Simulation summary

Compound  System  Functional  Remark  Result
free pair of neutral molybdenum and gold atoms  lowest-lying state found, unrestricted orbitals  scalar-relativistic Hartree-Fock  unlike r2SCAN's  net number of unpaired spins (0.4 Å apart) 5; net number of unpaired spins (0.6 Å apart) 5; net number of unpaired spins (1.1 Å apart) 5; net number of unpaired spins (1.2 Å apart) 5
free pair of neutral fluorine and vanadium atoms  lowest-lying state found, unrestricted orbitals  scalar-relativistic Hartree-Fock  unlike r2SCAN's  net number of unpaired spins (0.2 Å apart) 2; net number of unpaired spins (0.5 Å apart) 2; net number of unpaired spins (0.7 Å apart) 4; net number of unpaired spins (0.8 Å apart) 4; net number of unpaired spins (0.9 Å apart) 4; net number of unpaired spins (1 Å apart) 4
free pair of neutral vanadium and silver atoms  lowest-lying state found, unrestricted orbitals  scalar-relativistic r2SCAN  -  net number of unpaired spins (1.2 Å apart) 4; net number of unpaired spins (1.3 Å apart) 4; net number of unpaired spins (1.4 Å apart) 4; net number of unpaired spins (1.5 Å apart) 4; net number of unpaired spins (1.6 Å apart) 4; net number of unpaired spins (1.8 Å apart) 4
free pair of neutral technetium and iridium atoms  lowest-lying state found, unrestricted orbitals  scalar-relativistic ωB97M-V  unlike r2SCAN's  net number of unpaired spins (0.35 Å apart) 2; net number of unpaired spins (1.8 Å apart) 0.00
free pair of neutral niobium and lutetium atoms  lowest-lying state found, unrestricted orbitals  scalar-relativistic r2SCAN  -  net number of unpaired spins (2 Å apart) 2; net number of unpaired spins (2.2 Å apart) 2
free pair of neutral chlorine and gold atoms  lowest-lying state found, unrestricted orbitals  scalar-relativistic r2SCAN  -  net number of unpaired spins (1.3 Å apart) 0.00; net number of unpaired spins (1.4 Å apart) 0.00; net number of unpaired spins (1.5 Å apart) 0.00; net number of unpaired spins (1.6 Å apart) 0.00; net number of unpaired spins (1.8 Å apart) 0.00; net number of unpaired spins (2 Å apart) 0.00
free pair of neutral chromium and lutetium atoms  lowest-lying state found, unrestricted orbitals  scalar-relativistic Hartree-Fock  unlike r2SCAN's  net number of unpaired spins (1.3 Å apart) 3; net number of unpaired spins (1.4 Å apart) 3; net number of unpaired spins (1.6 Å apart) 5; net number of unpaired spins (1.8 Å apart) 5; net number of unpaired spins (2 Å apart) 5; net number of unpaired spins (2.2 Å apart) 7
free pair of neutral oxygen and lanthanum atoms  lowest-lying state found, unrestricted orbitals  scalar-relativistic r2SCAN  -  net number of unpaired spins (1.2 Å apart) 1; net number of unpaired spins (1.3 Å apart) 1; net number of unpaired spins (1.4 Å apart) 1; net number of unpaired spins (1.5 Å apart) 1
free pair of neutral sodium and strontium atoms  lowest-lying state found, unrestricted orbitals  scalar-relativistic r2SCAN  -  net number of unpaired spins (1.1 Å apart) 1; net number of unpaired spins (1.2 Å apart) 1; net number of unpaired spins (1.3 Å apart) 1; net number of unpaired spins (1.4 Å apart) 1; net number of unpaired spins (1.5 Å apart) 1; net number of unpaired spins (1.6 Å apart) 1
free pair of neutral fluorine and manganese atoms  lowest-lying state found, unrestricted orbitals  scalar-relativistic Hartree-Fock  unlike r2SCAN's  net number of unpaired spins (0.45 Å apart) 2; net number of unpaired spins (0.5 Å apart) 2; net number of unpaired spins (0.8 Å apart) 2; net number of unpaired spins (1.4 Å apart) 6
free pair of neutral nickel and technetium atoms  lowest-lying state found, unrestricted orbitals  scalar-relativistic Hartree-Fock  unlike r2SCAN's  net number of unpaired spins (1.1 Å apart) 3; net number of unpaired spins (1.5 Å apart) 5; net number of unpaired spins (1.8 Å apart) 7; net number of unpaired spins (2 Å apart) 7
free pair of neutral sulfur and arsenic atoms  lowest-lying state found, unrestricted orbitals  scalar-relativistic ωB97M-V  unlike r2SCAN's  net number of unpaired spins (0.4 Å apart) 1; net number of unpaired spins (0.6 Å apart) 1